crystal & symmetry & system & method & remark & result \\
\hline
sapphire (Al$_{2}$O$_{3}$) & - & C-Hf pair (C$_{Al}$–Hf$_{Al}$) & HSE06 hybrid DFT & C_Al–Hf_Al(0) has rearranged away from the named sites & binding energy E$_{b}$ (neutral defects, > 0 is attractive) 3.73 eV \\
Pt$_{2}$NiO$_{6}$ & P$\bar{3}$1m & - & r2SCAN meta-GGA & - & calculated band-gap energy (incl. SOC) 0.00 eV \\